r2SCAN on r2SCAN+rVV10 geometries run on bare β-Si3N4(0001), F atom (bonded to C; F-C 1.31 Å) of intact adsorbed octafluorocyclobutane, coverage 0.67 per nm² (remark: the surface is metastable, as it has a lower form; at best metastable, as a reacted form is lower) finished: Bader charge on F in the ground state = -0.65 e, Bader charge of F with the core hole (hole charge included) = 0.06 e, adsorbate's uptake of Bader electrons in response to core ionisation (overstates the charge transfer) = 0.11
r²SCAN run on amorphous oxide of In and Ga in the atomic ratio 1:1, O atom (bonded to 3 Ga; 3.05 Å from the defect) at an O vacancy with one H 2.6 Å away (charge -1; as H on metal; the missing O was bonded to 2 In and 1 Ga; the metals nearest to the vacant site are Ga at 1.6 Å, In at 1.9 Å, In at 2.0 Å, Ga at 3.6 Å and In at 3.7 Å) (remark: such values missed their lab check; a learned potential made the glass; metals trap two of the electrons, and in HSE06 such forms are almost never as stable as charge +1) finished: ¹⁷O quadrupolar coupling constant C_Q = 6.51 MHz, asymmetry parameter η of the electric field gradient tensor = 0.38
rev-vdW-DF2 run on Ni(CO)₄(g) + Al(CH₃)₃(g) → NiAl(s) + 4 CO(g) + 3 CH₃(g) (remark: this method missed its lab check, putting depositions too far uphill) finished: reaction energy from total electronic energies = 6.90 eV, thermodynamic driving force as ΔG of reaction at 200 °C, each gas at 1 bar = 3.27 eV, thermodynamic driving force as ΔG of reaction at 300 °C, each gas at 1 bar = 2.60 eV, thermodynamic driving force as ΔG of reaction at 400 °C, each gas at 1 bar = 1.94 eV
HSE06 ΔSCF on r2SCAN+rVV10 geometries run on hydroxylated α-cristobalite SiO₂(101) (single silanols, 4.9 OH/nm²), O atom (in C8H24GeO2SbSi2; bonded to C and Ge; accepting an H bond from O; one of 2 alike) of the adsorbed product of the step O-Ge(OMe)3* + Sb(SiMe3)3 → O-Ge(OMe)2(Sb(SiMe3)2)* + SiMe3(OMe) (earlier: Ge(OMe)4 binds at O-H and loses OMe as MeOH), coverage 0.61 per nm² (remark: its lab check passed, but had no case like this; the product may have lower forms; less sure, as electrons probably drifted into a level that the hole pulls down) finished: BE(O 1s) relative to E_vac of the surface prior to adsorption (single-line experimental calibration) = 537.58 eV, O 1s chemical shift referenced to the substrate's own O 1s line = -0.37 eV
r2SCAN-D4//ωB97X-D3(BJ) run on the gas-phase ion-pair formation e⁻ + CoCp(vtms) → Co(vtms)⁺ (rearranged) + Cp⁻ + e⁻, vtms: vinyltrimethylsilane (remark: not checked against measurements) finished: thermochemical onset at 0 K = 8.01 eV
RPBE on r2SCAN geometries run on Nb4N3 (I4/mmm), Au substitutional on N, energetically preferred site among the inequivalent ones (remark: not checked against measurements) finished: heat of solution of gold (references: bulk Au, N₂) = 7.14 eV
LAK on r2SCAN geometries run on low-density amorphous InGaZnO₄ (5.53 g/cm³), O atom (bonded to 1 In, 1 Ga and 1 Zn; 2.65 Å from the defect) at two interstitial H from a split H2 (charge 0; as one H on metal and a hydroxyl; the metals nearest to either H are Zn at 1.6 Å, Ga at 2.4 Å, Zn at 2.5 Å, Ga at 2.6 Å and Zn at 2.7 Å) (remark: such values missed their lab check; a learned potential made the glass) finished: ¹⁷O quadrupolar coupling constant C_Q = -4.09 MHz
PBEsol ΔSCF on r2SCAN+rVV10 geometries run on hydroxylated anatase TiO2(001), with 4.7 terminal OH per nm², surface Ti atom (bonded to 5 O, and to Cl of the adsorbate; 1.6 Å below the adsorbate-free surface's top heavy atom; one of 3 alike) beside intact adsorbed HfCl4, coverage 0.78 per nm² (remark: its lab check passed, but had no case like this; the real surface's full reconstruction is left out; its calibration, in a metal, may not carry over; less sure for a transition metal in a compound) finished: BE(Ti 2p3/2) relative to E_vac of the surface prior to adsorption (single-line experimental calibration) = 462.86 eV
ωB97M-V/SMD//B3LYP-D4 with no outer waters run on [Bi(SO₄)(OH)(H₂O)₅](aq), distorted pentagonal bipyramidal, singlet, ligand bound by 1 sulfuryl O; ligand, in any protonation state: sulfate finished: IAO partial charge of Bi = 1.76 e, IAO fragment charge of the SO₄ ligand = -1.58 e, average H2O ligand charge (IAO) = 0.08 e, sum of IAO atomic charges over the OH ligand = -0.57 e, charge of the most positive hydrogen atom in the intrinsic atomic orbital basis = 0.429 e
TASK on r2SCAN geometries run on cubic SiC (3C, F-43m) with 3.12% of the silicon atoms replaced by oxygen (1.5×10²¹ cm⁻³), periodic array of neutral dopants, at the undoped r2SCAN lattice, site symmetry mm2, no spin-orbit coupling (remark: not checked against measurements) finished: projection of the CBM state onto O = 1.5 %, difference in conduction band edge energy between spin channels (minority minus majority) = -0.031 eV
PBEsol on HSE06 geometries run on cubic Y2O3 (Ia-3), Hf on Y's site next to interstitial H, charge -1, spin 1/2, on the Y site with 6 O at a mean 2.28 Å, about C1 symmetry, nucleus: Y with 6 O at 2.25 to 2.38 Å, 3.8 Å from the atom with the most spin finished: Voronoi atomic spin population ρ = 0.146 electrons
r²SCAN run on tetragonal SrTiO₃, Va_O-Mg_Ti, charge 0, on the O site with 2 Ti at 1.96 Å and 4 Sr at 2.76 Å, atom: Ti with 5 O at 1.78 to 1.94 Å, 2.1 Å from the defect finished: ground-state Bader charge of Ti = 2.19 e, change in Ti Bader charge relative to the perfect crystal = -0.10 e
G0W0@ωB97X-D3(BJ)//ωB97X-D3(BJ) run on gaseous RhOCl2, name: dichlorooxorhodium (remark: not checked against measurements) finished: binding energy of occupied level 7, counted from the highest, with levels of like energy grouped = 12.4 eV, binding energy of occupied level 8, counted from the highest, with levels of like energy grouped = 12.7 eV, binding energy of occupied level 9, counted from the highest, with levels of like energy grouped = 13.0 eV, binding energy of occupied level 10, counted from the highest, with levels of like energy grouped = 13.3 eV, binding energy of occupied level 11, counted from the highest, with levels of like energy grouped = 13.6 eV, binding energy of occupied level 12, counted from the highest, with levels of like energy grouped = 14.5 eV
HSE run on (11-20) 4H-SiC with a nitrided SiO₂ dielectric, Si atom (bonded to 4 O at 1.60 to 1.64 Å; 6.1 Å from the defect's centre; 3.5 Å into the amorphous SiO2 from the other interface) at interstitial H (charge +1; 3.1 Å into the amorphous SiO2 from the interface) in a stack (remark: one small model of the interface) finished: q_IAO(Si) in the ground state = 1.86 e
harmonic transition-state theory on r2SCAN+rVV10//rev-vdW-DF2 run on CHCHCCHCH* + O* -> CHCHCCHC* + OH* on Ir (100) (remark: the same calculation in rev-vdW-DF2 missed its lab check on barriers) finished: log10 of the reverse rate coefficient in s⁻¹ per surface site at 300 °C, for unit coverages of the reacting species = 10.9
r2SCAN on r2SCAN+rVV10 geometries run on HfO₂(001) (monoclinic, clean surface), surface Hf atom (bonded to 6 O; 0.8 Å below the adsorbate-free surface's top heavy atom) beside intact adsorbed BF3, coverage 0.95 per nm² (remark: the surface is metastable, as it has a lower form; partly dissociated, with a bond stretched by over 18%; at best metastable, as a reacted form is lower; a bond of the surface opens) finished: Bader charge on Hf in the ground state = 2.66 e, Bader charge of Hf with the core hole (hole charge included) = 2.80 e
r2SCAN+rVV10 run on a shorted capacitor of polar (Pca21) HfO2 (111) between Ag(111) electrodes, 6 cation planes thick, fcc Ag strained to fit the film, abrupt single-domain model, polarization counted from cubic fluorite (remark: not checked against measurements; the electrode is strained by up to 7.0%; an electrode reconstructed) finished: out-of-plane electric field E_z inside the film (negative if antiparallel to P) = -4.0 MV/cm
r2SCAN+rVV10 run on single Al adatom at a close-packed step of V(110) (remark: this method missed its lab check on barriers) finished: E_a for hopping along the step foot = 0.257 eV, Ehrlich–Schwoebel barrier for hopping (step-descent saddle energy minus terrace saddle energy) = 1.070 eV, Ehrlich–Schwoebel barrier for exchange (step-descent saddle energy minus terrace saddle energy) = 0.191 eV
HSE run on wurtzite AlN (P63mc), Ag on Al's site, charge +1, spin 3/2, about C3v symmetry, nucleus: Al with 4 N at 1.87 to 1.89 Å, 3.17 Å from the atom with the most spin, mean of 6 alike (remark: the isotropic part lacks core polarization) finished: ²⁷Al Fermi contact coupling A_iso = -5.61 MHz, ²⁷Al dipolar hyperfine coupling b (A_∥ = a_iso + 2b) = 0.42 MHz
HSE06 on r2SCAN geometries run on amorphous multicomponent oxide with In, Ga and Zn cations in a mole ratio of 2:3:1, O atom (neighbours Ga at 1.87 Å (which has 4 O), In at 2.09 Å (4 O), In at 2.14 Å (5 O); 2.57 Å from the defect) at an O vacancy with one H 3.3 Å away (charge 0; as H on metal; the missing O was bonded to 2 In, 1 Ga and 1 Zn; the metals nearest to the vacant site are In at 1.9 Å, In at 2.0 Å, In at 2.6 Å, In at 2.8 Å and Ga at 3.4 Å) (remark: not checked against measurements; a learned potential made the glass; this form is never the stable one in HSE06) finished: A_iso(¹⁷O) = -64.8 MHz, ¹⁷O hyperfine coupling A_xx (smallest-magnitude principal value) = -50.4 MHz, intermediate-magnitude principal component of the oxygen-17 hyperfine interaction = -50.5 MHz, largest-magnitude ¹⁷O A-tensor principal component = -93.4 MHz
r²SCAN run on wurtzite GaN (P63mc), P on N's site next to a vacancy of Ga, charge -3, atom: N with 3 Ga at 1.84 to 1.85 Å, 2.2 Å from the defect finished: ground-state Bader charge of N = -1.59 e, change in N Bader charge relative to the perfect crystal = 0.02 e
rev-vdW-DF2 run on CH₃O* dissociating to HCHO* + H* on Al/Cu-terminated η2-CuAl(001) (b < c < a) (remark: not checked against measurements) finished: reaction energy relative to isolated adsorbed species, without coadsorbate interactions = 0.35 eV
HSE run on substitutional N on the O site near the interface of Al₂O₃ on GaN(0001), 1.8 Å into the amorphous Al2O3 from interface 2, the N face, (000-1), of GaN against Al2O3, at a site bonded to 3 Al (remark: one site in one model; the defect moves or rebonds away from this site; this method missed its lab check; includes rebonding) finished: vertical CTL from q = 0 to q = -1 with respect to the GaN VBM = 2.55 eV, structural relaxation energy after vertical charging, q = 0 to q = -1 = 1.42 eV, vertical CTL from q = -1 to q = 0 with respect to the GaN VBM = 0.41 eV, structural relaxation energy after vertical charging, q = -1 to q = 0 = 0.72 eV, total mass-weighted displacement, 0/-1 = 3.6 amu^½ Å
r2SCAN+rVV10 run on (11-20) face of 4H-SiC, initially bare, after uptake of 14.9 O per square nanometre, 1.07 nm² cell (remark: a lower structure may exist; a rebuilt layer, which a real surface needn't reach) finished: q_O from Bader charge analysis, averaged over added O with 2 Si in the first coordination shell = -1.67 e, mean length of the O-Si bonds formed by added O with Si coordination number 2 = 1.645 angstrom
r2SCAN molecular dynamics run on bare (10-10) surface of wurtzite ZnO, recoil ejection of O from the surface, kick 25° from the outward normal at a random open azimuth to the O atom, which has 3 O-Zn bonds to the surface and is outermost, 1.34 nm² cell at 0 K, one trajectory after a recoil of 7.89 eV finished: magnetisation integrated within the O's atomic spheres at t = 6.59 fs = 0.00 μB, magnetisation integrated within the O's atomic spheres at t = 12.87 fs = 0.00 μB, magnetisation integrated within the O's atomic spheres at t = 20.38 fs = 0.53 μB, magnetisation integrated within the O's atomic spheres at t = 32.36 fs = 1.17 μB, magnetisation integrated within the O's atomic spheres at t = 46.27 fs = 1.30 μB, magnetisation integrated within the O's atomic spheres at t = 64.04 fs = 1.45 μB
r²SCAN run on Si at the Σ7 (321)[-111] symmetric tilt grain boundary in fcc Cu, one solute atom per 0.96 nm² (remark: this method missed its lab check) finished: E_seg,min (from a bulk Cu substitutional site, negative if bound) = -0.39 eV
PBE0-D3(BJ)//ωB97X-D3(BJ) run on gas-phase dissociation Al(OH)(Me-amd)2 → Al(OH)(Me-amd) + Me-amd, Me-amd: N,N'-dimethylacetamidinato (remark: not checked against measurements) finished: ΔE_diss(0 K) = 4.56 eV
optB86b-vdW on r2SCAN geometries run on RuTi (Pm-3m), Mn on Ti's site (remark: not checked against measurements; may not be converged with the cell's size) finished: defect formation energy of dissolved Mn, chemical potentials fixed by bulk Mn and bulk Ti = 1.57 eV
HSE06 on r2SCAN geometries run on amorphous oxide of In and Zn in the atomic ratio 1:3, Zn atom (bonded to 4 O; 2.95 Å from the defect) at an O vacancy with one H 3.7 Å away (charge -1; as H on metal; the missing O was bonded to 4 Zn; the metals nearest to the vacant site are Zn at 1.3 Å, Zn at 1.7 Å, Zn at 1.7 Å, Zn at 2.8 Å and In at 3.3 Å) (remark: such values missed their lab check; a learned potential made the glass; it may ionize in a larger cell; metals trap two of the electrons, and in HSE06 such forms are almost never as stable as charge +1; includes a lasting rearrangement of the glass; the sign means little, as η is near 1) finished: zinc-67 quadrupolar coupling C_Q = -10.6 MHz
rev-vdW-DF2 run on bare Al(111), band of the bend of CH bonded to two C (mixed with the C-C stretch of CH bonded to two C; bend of CH bonded to two C and Ru; the 3rd highest in wavenumber of 6 such; one mode per cell) at the reacting site after the step RuCp2 → Ru(C5H5)* + C5H5*, 1.1 nm² cell (remark: not checked against measurements; the product may have lower forms) finished: absolute IR intensity A per cell (E-field perpendicular to the surface) = 0.0 km/mol
GGA-PBEsol run on chlorine-containing Σ75 asymmetric boundary (3 -4 0)/(2 -11 10) (52.2° misorientation) in RuAl (CsCl type), lowest arrangement found, 3.0 solute atoms per nm² (remark: not checked against measurements; the solute changed the boundary's structure; counted from an added atom in the bulk, though it's lower there on a host's site; a lower structure may exist) finished: segregation energy from an interstitial site in bulk RuAl (negative if bound) (mean per solute atom) = -4.34 eV
GGA-PBEsol run on 2H-WSe₂ (P6₃/mmc, No. 194), Va_Se-N_Se, 2H polytype, at the measured lattice, charge +1, C3v symmetry finished: average N–W bond length over 3 bonds to the defect N = 1.947 angstrom